At the HSE level, the (1 0 1) facet of Ru2CuAl3 (space group P4/mmm, #123) (11.4 Å thick) shows a workfunction of 3.9 eV.
According to r²SCAN, the (1 1 0) facet of Zr2MoAu (space group P4/mmm, #123) (7.2 Å thick) has a workfunction of 4.1 eV.
At the GAM level, the (1 0 0) facet of IrIn2 (space group I4/mcm, #140) (12.8 Å thick) shows a workfunction of 3.9 eV.
According to r²SCAN, the (0 1 0) facet of ScCoP (space group Pnma, #62) (9.3 Å thick) has a workfunction of 3.9 eV.
According to LDA, the (1 1 0) facet of Ti3FeN (space group Cmcm, #63) (8.6 Å thick) has a workfunction of 3.0 eV.
At the GGA-PBEsol level, a (010)-oriented film of CaPtGa2 (~10 Å thick, outermost Ca replaced by Ba) shows a workfunction of 1.8 eV.
According to LDA, the (1 0 0) facet of Ca2Ni2Zn (space group Immm, #71) (8.2 Å thick) has a workfunction of 3.1 eV.
According to LDA, the (001) surface of Ti6CoCu5 (space group C2/m) (18.9 Å film) (remark: doubtful) has a workfunction of 3.7 eV.